Computed values

r2SCAN meta-GGA gives rhombohedral Ir$_{2}$Si (R-3m) a formation energy from the elements of -0.19 eV/atom.

r2SCAN meta-GGA predicts that KCa4Ni4Ru8P12 (Cmmm) has a formation energy from the elements of -0.86 eV/atom.

HSEsol gives Rb₂UBr₆ (P2₁/c) a formation energy from the elements of -1.86 eV/atom.

r2SCAN meta-GGA gives Sc4ZrN5 (Immm) a formation energy from the elements of -2.17 eV/atom.